Simulation summary

- inverse spinel magnesium orthostannate in Imma, #74: DFT (LDA) (remark: doubtful) hole mass (harmonic mean over directions) 2.462 m_e
- cubic cesium lithium molybdate: DFT-PBEsol formation energy -2.23 eV/atom
- Li4NbAg3O8 in C2/m, #12, at the lattice parameters of Li4NbCu3O8: DFT-PBEsol mean distance to the nearest neighbour 2.003 Å, mean distance from the Ag site to its first shell of neighbours 2.148 Å
- Y2ScAlN4 in R-3m, #166: DFT (LDA) bulk modulus 205 GPa
- NaLiFe2O4 in P2/m, #10: DFT-PBE density of states within about 0.2 eV of the Fermi level 0.541 states/eV per atom, spin polarisation near the Fermi level -89.47 %, largest spin moment on one atom 3.836 μB
- YPtGa3 in I-4m2, #119: DFT-PBE volume 18.6 Å³/atom
- BaLaZn2Ge2 in P-6m2, #187: DFT-PBE density 5.933 g/cm³, mean distance to the nearest neighbour 2.814 Å, lattice constant a 4.381 Å, lattice constant c 9.301 Å, mean distance from the La site to its 12 nearest neighbours 3.272 Å
- Co3Ir in Pmm2, #25: DFT-PBE formation energy 0.01 eV/atom